Computed values

formula & symmetry & case & functional & result \\
\hline
Cr2FeAl & Immm & - & DFT (PBEsol) & formation energy from the elements -0.15 eV atom⁻¹ \\
Co6NiPt & P4/mmm, #123 & (1+1) SL & MACE-MPA-0 (machine-learned potential) & volume 11.7 Å³/atom \\